{"formula": "bare (111) facet of bixbyite-structured Sc₂O₃", "case": "top Sc atom (originally bonded to 5 O) carrying 1 hfac (the surface has 1 H on its O atoms), in-plane supercell area: 1.67 nm2", "xc": "r²SCAN+rVV10", "remark": "a state may be metastable", "q_Bader(Sc) [e]": 2.11, "total Bader charge on the ligands [e]": -0.91, "Δz(Sc), outward positive [angstrom]": 0.07, "d_min(Sc–surface) [angstrom]": 2.03, "number of remaining Sc–surface bonds": 5}
{"formula": "fivefold site of ScF₃(100)", "case": "top Sc atom (originally bonded to 5 F) carrying 1 CO, in-plane supercell area: 1.62 nm2", "xc": "r²SCAN+rVV10", "q_Bader(Sc) [e]": 2.26, "total Bader charge on the ligands [e]": 0.05, "Δz(Sc), outward positive [angstrom]": 0.00, "d_min(Sc–surface) [angstrom]": 1.95, "number of remaining Sc–surface bonds": 5}
{"formula": "clean InN(10-10)", "case": "reaction Sc (adatom) + In (top layer) → Sc (top layer) + In (adatom) (incorporation of an adatom), 1.61 nm² cell", "xc": "r²SCAN+rVV10", "Bader charge of the Sc atom (as an adatom) [e]": 1.55, "Bader charge of the Sc atom (in the top layer) [e]": 1.86}